Calculated properties

Task: estimate the r2SCAN result for the fcc Ir(111) / 15.6 O atoms per nm² / fcc Ir(111) junction (listed from the bottom up, close-packed rows parallel, the two leads twinned) (remark: an idealized interface; a lower structure may exist).
Answer: net Bader charge per area of the O -13.2 e/nm²

Task: estimate the r2SCAN result for the bcc Mo(110) / 28.5 O atoms per nm² / bcc Mo(110) junction (listed from the bottom up, close-packed rows parallel) (remark: an idealized interface; a lower structure may exist).
Answer: net Bader charge per area of the O -31.5 e/nm²

Q: What does r2SCAN give for the face-centred cubic Cu(111) / O / face-centred cubic Cu(111) stack with O at 7.5 × 10¹⁴ cm⁻² (layers listed bottom to top, parallel close-packed rows, the two electrodes aligned) (remark: an idealized interface)?
A: The net Bader charge per area of the O is -8.6 e/nm².